With LAK on r2SCAN geometries, we obtain for an In atom (bonded to 5 O; 3.66 Å from the defect) at an O vacancy with one H 4.3 Å away (charge +1; as H on metal; the missing O was bonded to 3 Ga and 1 Zn; the metals nearest to the vacant site are Ga at 2.1 Å, Zn at 2.2 Å, Ga at 2.4 Å, Ga at 2.5 Å and Ga at 3.1 Å) in low-density amorphous structure of InGaZnO4 at 5.53 grams per cubic centimetre (remark: such values missed their lab check, which had only other elements; a learned potential made the glass; the structure isn't a minimum in HSE06) a quadrupole coupling C_Q of ¹¹⁵In of 324 MHz.
Calculations on the band of the C-O stretch of CO bonded to Ru (mixed with the C-O stretch of CO bonded to W; one mode per cell) at the reacting site before the step W(CO)5* → W(CO)4* + CO* (earlier: W(CO)6 dissociates at its bond to CO) on clean Ru(0001) (1.0 nm² cell) with DFT (PBEsol) yield a mean length of the stretching bonds of 1.159 Å.
With DFT (r2SCAN), we obtain for an O atom (bonded to 2 In and 1 Ga; 3.29 Å from the defect) at an O vacancy (charge 0; the missing O was bonded to 2 In and 1 Ga; nearest metals In at 1.9 Å, In at 2.1 Å, Ga at 2.1 Å, In at 3.4 Å and In at 3.5 Å) in amorphous In-Ga oxide (In:Ga = 3:1) (remark: not checked against measurements; a learned potential made the glass; it may ionize in a larger cell; with the core hole its sign may differ) an initial-state O 1s binding-energy shift (relative to its element's mean in the defect-free film) of -0.51 eV and an initial-state O 1s binding-energy shift (relative to the same atom without the defect) of 0.05 eV.
Calculations on a free-standing 1.26 nm thick (001) film of orthorhombic IrSi (space group Pnma) (16 atomic layers, both faces Si-terminated and cut 0.89 Å above the next Ir layer, 300 K, current along [100]) with RPBE on rescaled r2SCAN geometries (remark: not checked against measurements) yield a ballistic conductance per width of 3.08 G₀/nm, a ballistic conductance per cross-sectional area of 0.188 ×10¹⁵ S/m², a ratio to the bulk's ballistic conductance per area of 0.953 and a ratio to the bulk's conductivity (at the same constant relaxation time) of 0.696.
With PBE0-D3(BJ)/SMD//B3LYP-D4, we obtain for Ge–Si bond cleavage in Ge(SiH3)3-SiH3 (a cluster model of SiGe) by HF together with H3O⁺ in aqueous solution (3 further explicit waters, etchant at 1 mol/L, its parts already together, direct path with no adduct) (remark: this method missed its lab check; a lower path may exist; ωB97M-V's barriers for Ge and SiGe are far above those from measured etch rates) a Gibbs energy barrier at 25 °C (largest rise from the reactants or any minimum reached first) of 201.2 kJ/mol and a log10 of the Eyring rate per bond in s⁻¹ (25 °C, 1 mol/L of preassociated etchant) of -22.4.
Calculations on dissolved Al in cubic RuSi (space group Pm-3m) (rich limits set by the pure elements or spontaneous vacancies, ignoring other compounds) with DFT (r2SCAN) (remark: this method missed its lab check) yield an equilibrium activation energy of diffusion by Si vacancies, from its most stable site (Ru-rich) of 2.81 eV and an equilibrium activation energy of diffusion by Si vacancies, from its most stable site (Si-rich) of 3.08 eV.
Calculations on Al-site Mg (Mg_{Al}) in theta-Al2O3 (charge 0, spin 1/2, on the Al site with 6 O at a mean 1.93 Å, about C1 symmetry) with PBEsol on HSE06 geometries (remark: HSE06, which gave the structure, may spread the hole too far) yield a net spin on all the Al atoms of -0.01 electrons, a net spin on all the Mg atoms of 0.00 electrons and a net spin on all the O atoms of 1.01 electrons.
With ωB97M-V/SMD//B3LYP-D4, we obtain for the reaction of the F⁻ anion with Si(OH)2F–OSiH3 (model compound for SiO2) that cleaves the Si–O linkage in water (1 further explicit water, etchant at 1 mol/L, associative path) (remark: this method missed its lab check; with so few waters the separated reactants lie too high, so the etchant seems too reactive) an electronic energy of the reactant complex relative to the separated reactants of -70.7 kJ/mol, an electronic energy of the first transition state relative to the separated reactants (Si-F forms) of -68.5 kJ/mol, an electronic energy of the intermediate relative to the separated reactants (adduct) of -97.3 kJ/mol, an electronic energy of the second transition state relative to the separated reactants (Si-O breaks and H transfer) of -33.1 kJ/mol and an electronic energy of the product complex relative to the separated reactants of -90.3 kJ/mol.
Calculations on an Al atom (bonded to 3 O at 1.78 to 1.89 Å and 1 Hf at 3.10 Å; 1.4 Å from the defect's centre; at the interface) at an O vacancy (charge 0; 0.1 Å into the amorphous Al2O3 from the interface) in a stack of non-crystalline HfO2 layer over a non-crystalline Al2O3 underlayer with PBEsol ΔSCF on HSE06 geometries (remark: atoms' shifts narrowly missed their lab check; one small model of the interface; a lower structure may be missing; the frozen core made Al's shifts 12% off in test molecules) yield a core-level Al 2p binding-energy shift (relative to the mean line inside the amorphous Al2O3 without the defect) of -1.25 eV, an initial-state part of the Al 2p shift (relative to the mean line inside the amorphous Al2O3 without the defect) of -0.42 eV and a final-state (screening) part of the Al 2p shift (relative to the mean line inside the amorphous Al2O3 without the defect) of -0.83 eV.
Calculations on O-site N next to Hf-site Ca (N_{O}–Ca_{Hf}) in monoclinic HfO2 (charge -2, spin 1/2, on the O site with 4 Hf at a mean 2.20 Å, about C1 symmetry, nucleus: Ca with 6 O at 2.18 to 2.36 Å and 1 N at 2.48 Å, part of the defect, 2.48 Å from the atom with the most spin) with PBEsol on HSE06 geometries yield a quadrupole coupling eQVzz/h of ⁴³Ca of 1.58 MHz and a net spin on the atom (in its Voronoi cell) of 0.025 electrons.
Calculations on H interstitial in amorphous In-Ti-O (In:Ti = 5:1) (155-atom sample no. 5, Fermi level at the conduction band minimum, against ½H2) with DFT (r2SCAN) (remark: a learned potential made the glass; not checked against measurements; includes a lasting rearrangement of the glass) yield a formation energy at the most stable site (charge -1, as a hydroxyl beside two trapped electrons) of 0.21 eV.
With HSE06 on r2SCAN geometries, we obtain for c-BN:Sn (F-43m) with Sn_B on 3.12% of B sites, 2.7×10²¹ cm⁻³ (periodic array of neutral dopants, at the undoped r2SCAN lattice, no spin-orbit coupling) (remark: not checked against measurements) a Fermi level above the conduction band edge (undoped host with as many electrons in jellium) of 0.790 eV.